When TlOBr (space group Pmmn) is calculated with rev-vdW-DF2, the Hill-averaged shear modulus G_H is 13.91 GPa, the Young's modulus (Voigt–Reuss–Hill average) is 35.94 GPa and the ν_VRH is 0.292.
We ran PET-OMAD-S (machine-learned potential) on CaPd5AlGa (space group Cmmm) and found that its Hill-averaged shear modulus G_H is 51.63 GPa, its Young's modulus (Voigt–Reuss–Hill average) is 136.2 GPa, its highest phonon frequency at q = 0 for the cell used in the calculation is 353.2 cm⁻¹, its E − E(I4mm ordering) is -0.413 meV atom⁻¹, its ν_VRH is 0.319 and its speed of sound (longitudinal, polycrystalline) is 4.643 km s⁻¹.
We ran r²SCAN on lanthanum gallium oxide (space group Imma) and found that its Hill-averaged shear modulus G_H is 66.73 GPa, its Young's modulus (Voigt–Reuss–Hill average) is 178.7 GPa, its ν_VRH is 0.339, its speed of sound (longitudinal, polycrystalline) is 6.170 km s⁻¹ and its transverse elastic wave velocity in the polycrystal is 3.044 km s⁻¹.
When LiFe2B2 (space group I4/mmm) is calculated with SevenNet-l3i5 (machine-learned potential), the Hill-averaged shear modulus G_H is 53.16 GPa, the Young's modulus (Voigt–Reuss–Hill average) is 143.4 GPa, the highest phonon frequency at q = 0 for the cell used in the calculation is 956.1 cm⁻¹ and the ν_VRH is 0.349.
We ran SevenNet-l3i5 (machine-learned potential) on ordered HgSe0.2Te0.8 (space group I-4m2) and found that its Hill-averaged shear modulus G_H is 11.96 GPa, its Young's modulus (Voigt–Reuss–Hill average) is 32.24 GPa, its elastic stiffness constant C11 is 56.52 GPa, its elastic stiffness constant C12 is 19.26 GPa, its elastic stiffness constant C13 is 30.72 GPa and its elastic stiffness constant C33 is 43.05 GPa.
We ran SevenNet-l3i5 (machine-learned potential) on YAuOTe (space group Cmme) and found that its Hill-averaged shear modulus G_H is 24.70 GPa, its Young's modulus (Voigt–Reuss–Hill average) is 66.36 GPa, its ν_VRH is 0.343, its speed of sound (longitudinal, polycrystalline) is 3.528 km s⁻¹, its transverse elastic wave velocity in the polycrystal is 1.723 km s⁻¹ and its θ_D from the mean sound velocity is 207.5 K.
We ran PET-OMAD-S (machine-learned potential) on Mg2CaBN3 (space group P6_3/mmc) and found that its Hill-averaged shear modulus G_H is 22.54 GPa, its Young's modulus (Voigt–Reuss–Hill average) is 62.19 GPa, its elastic stiffness constant C11 is 116.7 GPa, its elastic stiffness constant C12 is 85.47 GPa, its elastic stiffness constant C13 is 35.01 GPa and its elastic stiffness constant C33 is 241.7 GPa.
We ran PET-MAD-S 1.6 (machine-learned potential) on Cu2ZnPbS4 (space group Ama2) and found that its Hill-averaged shear modulus G_H is 20.35 GPa, its Young's modulus (Voigt–Reuss–Hill average) is 54.06 GPa, its ν_VRH is 0.328, its speed of sound (longitudinal, polycrystalline) is 3.857 km s⁻¹, its transverse elastic wave velocity in the polycrystal is 1.950 km s⁻¹ and its θ_D from the mean sound velocity is 237.9 K.